DFT results

- BaSr₃Pd (Pm-3m, No. 221), Cs_Ba center, 1-in-8 replacement: HISS density of states within about 0.4 eV of the Fermi level 0.739 states/eV per atom
- Co₂Pt₃ (110) surface (I4/mmm, No. 139), slab thickness = 7.6 Å: GGA-PBEsol mean distance to the nearest neighbour 2.526 Å, distance between the film's outermost nuclei 5.681 Å, shortest distance between two atoms 2.499 Å
- CaBSi (P-6m2, No. 187): HSE calculated band gap 0.00 eV
- 4Hb-TaSe₂, Ni_Ta center (site 2 of 2), 1-in-12 replacement: r²SCAN (remark: doubtful: the cells may be in different spin or electronic states, so their differences needn't come from the stated change) density of states within about 0.4 eV of the Fermi level 0.453 states/eV per atom, spin polarisation near the Fermi level -5.31 %, net spin moment of the cell 4.07 μB
- Mg₄AuSn (R-3m, No. 166), Ga_Mg center (10-fold site), 1-in-16 replacement: HSE density of states within about 0.4 eV of the Fermi level 0.317 states/eV per atom
- InGa₂Al₃P₆ (100) surface (C2, No. 5), slab thickness = 17.6 Å: r²SCAN+D4 (remark: doubtful: it includes the strain energy of another functional's geometry) surface energy 1.07 J/m2
- Al₃P₂As (Pm, No. 6): r²SCAN lattice constant a 6.788 Å, lattice constant b 3.922 Å, lattice constant c 9.601 Å
- Ag₂AsS₃ (Imm2, No. 44): DFT-LDA (remark: doubtful: it includes the strain energy of another functional's geometry) formation energy -0.13 eV/atom
- Mg₄La₂PtPd (010) surface (Amm2, No. 38), slab thickness = 4.3 Å: GGA-PBEsol surface energy 0.94 J/m2
- AlB2 (P6/mmm), Pd substituting for Al, 1 in 24: r²SCAN lattice constant a 2.999 Å, lattice constant c 3.272 Å, mean distance from the doped site to its 12 nearest neighbours 2.436 Å, change in volume per atom 0.470 %
- Pd₃Au₄Cu (C2/m, No. 12): GGA-PBEsol volume 15.4 Å³/atom
- InGaNAs (R3m), (11-20) surface, 9.3 Å film: HSE (remark: doubtful: it includes the strain energy of another functional's geometry) surface energy 0.13 J/m2